Calculated properties

Ge₂Si (#157) / HSE06 / calculated widest gap in the density of states around EF: 0.954 eV / calculated E_gap (HOMO-LUMO): 0.954 eV
baryte (BaSO₄), (100) facet, 13.3 Å thick film / HSE06 / surface energy σ: 0.56 J/m2
lanthanum iron tin nitride LaFeSnN (#129) / PBEsol+DMFT / largest lasting magnetic moment of any d shell in the paramagnetic regime: 1.895 μ_B / max. d-shell μ_inst: 2.325 μ_B / mass enhancement m*/m: 4.654
Ti₅Rh₃ intermetallic (#229), Rh_Ti (q = 0) center (next to 8 Ti), 32-site supercell / GGA-PBEsol / average DOS within approximately ±0.4 eV of the Fermi level: 1.009 states/eV per atom